Computed values

Na2Pb2Cl3I3 (space group P-4m2), under 2 GPa pressure by LDA => effective mass of electrons 0.32 m0
half-Heusler HfPtGe (space group F-43m) by GLLB-SC => effective mass of electrons 0.85 m0
Pb3ZrTi2O9 (space group Cmmm) by r2SCAN (remark: doubtful) => effective mass of electrons 0.75 m0
ordered In0.25Al0.75N (space group P3m1) by PBE => effective mass of electrons 0.25 m0
Ge3HfO8 (space group Immm), -0.75% uniaxial strain along [010] by PBE => effective mass of electrons 0.24 m0
ordered In1.5Al0.5O3 (space group R3), (0001) in-plane biaxial strain of -0.8% by PBE => effective mass of electrons 0.20 m0
ScInAlGaN4 (space group Imma), (010) in-plane biaxial strain of -0.8% by PBEsol => effective mass of electrons 0.25 m0
MgIn2HfO6 (space group P-3m1), [11-20] axis strained by +2.25%, remaining dimensions unchanged by optB88-vdW => effective mass of electrons 0.30 m0
Zr3Ge3N8 (space group Imm2), [001] axis strained by +2%, remaining dimensions unchanged by PBE => effective mass of electrons 0.26 m0
ZrCl4 (space group P2/c), under 1.5 GPa pressure by GLLB-SC => effective mass of electrons 2.13 m0
ZnTiO3 (space group R-3), lattice parameters set to CdTiO3 values by PBE (remark: doubtful) => effective mass of electrons 2.99 m0
ordered GaP0.2As0.8 (space group I-4) by mBJ => effective mass of electrons 0.09 m0